Computed values

## amorphous Ga-Zn mixed oxide with a molar Ga-to-Zn ratio of 5:1, O atom (bonded to 3 Ga at 1.84 to 1.99 Å) (the lower in coupling of 2 such), defect-free, quenched sample 5
r²SCAN results
remark: such values missed their lab check; a learned potential made the glass
electric quadrupole coupling constant C_Q of the O-17 nucleus: 3.82 MHz
quadrupole asymmetry parameter η: 0.37

## amorphous In-Ga-Zn oxide (In:Ga:Zn = 1:4:1), O atom (bonded to 3 Ga; 3.18 Å from the defect) at interstitial H (charge +1; as a hydroxyl; nearest metals Ga at 2.4 Å, Ga at 2.4 Å, Ga at 2.8 Å, Zn at 2.9 Å and Ga at 3.0 Å)
HSE06 on r²SCAN geometries results
remark: such values missed their lab check; a learned potential made the glass
electric quadrupole coupling constant C_Q of the O-17 nucleus: 5.56 MHz

## amorphous In-Ga mixed oxide with a molar In-to-Ga ratio of 1:5, O atom (bonded to 3 Ga at 1.87 to 2.02 Å), defect-free, quenched sample 7
r²SCAN results
remark: such values missed their lab check; a learned potential made the glass
electric quadrupole coupling constant C_Q of the O-17 nucleus: 6.71 MHz
quadrupole asymmetry parameter η: 0.26

## amorphous In-Zn mixed oxide with a molar In-to-Zn ratio of 2:1, O atom (bonded to 1 In and 2 Zn; 3.69 Å from the defect) at an O vacancy (charge +2; the missing O was bonded to 3 In; nearest metals In at 2.3 Å, In at 2.7 Å, In at 2.8 Å, Zn at 2.9 Å and Zn at 3.0 Å)
HSE06 on r²SCAN geometries results
remark: such values missed their lab check; a learned potential made the glass; includes a lasting rearrangement of the glass
electric quadrupole coupling constant C_Q of the O-17 nucleus: -2.38 MHz

## amorphous Ga2O3, O atom (bonded to 3 Ga; 3.05 Å from the defect) at an O vacancy (charge 0; the missing O was bonded to 3 Ga; nearest metals Ga at 1.4 Å, Ga at 1.5 Å, Ga at 2.8 Å, Ga at 3.2 Å and Ga at 3.3 Å)
LAK on r²SCAN geometries results
remark: such values missed their lab check; a learned potential made the glass
electric quadrupole coupling constant C_Q of the O-17 nucleus: 5.72 MHz

## amorphous In-Zn mixed oxide with a molar In-to-Zn ratio of 1:3, O atom (bonded to 2 In and 2 Zn; 3.85 Å from the defect) at interstitial H (charge +1; as a hydroxyl; nearest metals Zn at 2.2 Å, Zn at 2.5 Å, In at 2.7 Å, In at 2.8 Å and Zn at 2.8 Å)
r²SCAN results
remark: such values missed their lab check; a learned potential made the glass
electric quadrupole coupling constant C_Q of the O-17 nucleus: -2.11 MHz
quadrupole asymmetry parameter η: 0.82

## amorphous In-Zn mixed oxide with a molar In-to-Zn ratio of 1:2, O atom (bonded to 2 In and 2 Zn; 2.53 Å from the defect) at interstitial H (charge +1; as a hydroxyl; nearest metals Zn at 2.3 Å, In at 2.5 Å, In at 2.6 Å, In at 2.8 Å and In at 2.9 Å)
LAK on r²SCAN geometries results
remark: such values missed their lab check; a learned potential made the glass
electric quadrupole coupling constant C_Q of the O-17 nucleus: 2.23 MHz

## amorphous Ga-Zn mixed oxide with a molar Ga-to-Zn ratio of 1:2, O atom (bonded to 1 Ga and 3 Zn; 3.44 Å from the defect) at interstitial H (charge -1; as a hydroxyl; nearest metals Zn at 2.4 Å, Zn at 2.4 Å, Ga at 2.5 Å, Zn at 2.9 Å and Zn at 3.1 Å)
r²SCAN results
remark: such values missed their lab check; a learned potential made the glass; metals trap two of the electrons, and in HSE06 such forms are almost never as stable as charge +1; includes a lasting rearrangement of the glass; the sign means little, as η is near 1
electric quadrupole coupling constant C_Q of the O-17 nucleus: -2.54 MHz
quadrupole asymmetry parameter η: 0.99